DFT results

Task: estimate the r²SCAN+D4 result for WMo2Se4S2 in P3m1.
Answer: theoretical density 7.01 g/cm3 and ΔE vs. competing phases 31 meV per atom

Task: estimate the DFT-r2SCAN result for Mg4Hg3P2 in I4/mmm.
Answer: theoretical density 6.56 g/cm3, ΔE vs. competing phases 263 meV per atom, atomisation energy per atom 1.91 eV atom⁻¹ and electronic DOS g(EF) 0.43 per eV per atom